- CsTlVF2Br4 [I-4m2]: r2SCAN average volume per atom 30.3 Å³ per atom
- Co2Te [Cmcm]: rev-vdW-DF2 average volume per atom 17.3 Å³ per atom
- IrMgIn3 [Pm-3m]: HSE06 electronic density of states near the Fermi level (within about 0.2 eV) 0.354 states/eV per atom
- AgFe2GaTe4 [Aem2]: r2SCAN (remark: not the ground state; doubtful: it includes the strain energy of another functional's geometry) relative energy E_rel (reference: I-42m ordering) 0.326 meV/atom
- Rh3Co2 [Cmmm]: r2SCAN (remark: doubtful) average volume per atom 12.9 Å³ per atom
- Mg5Au3 [Cmmm]: LDA (remark: doubtful: it includes the strain energy of another functional's geometry) heat of formation -0.53 eV atom⁻¹
- MgGeAs2 [I-42d], +2.4% biaxial strain in the (100) plane: HSE06 lattice parameter c 11.37 Å, crystallographic density Dx 4.069 g/cc, average nearest-neighbour interatomic distance 2.496 Å, shortest Mg nearest-neighbour distance 2.629 Å, first-shell Mg bond distance (max.) 2.636 Å, strain perpendicular to the (100) plane -2.444 %
- MnAl2Ge [Cmcm], +3% biaxial strain in the (010) plane: r2SCAN electronic density of states near the Fermi level (within about 0.2 eV) 0.432 states/eV per atom, spin polarization around the Fermi energy -57.22 %, largest on-site spin moment 0.670 Bohr magnetons